## La₂ZrS₅ (space group Pnma)
r2SCAN meta-GGA results
pressure coefficient of the highest-frequency mode: 4.1 cm-1/GPa
mode gamma of the highest-energy phonon: 0.93
γ_min for phonon modes with ω ≥ 50 cm-1: 0.2
B: 75 GPa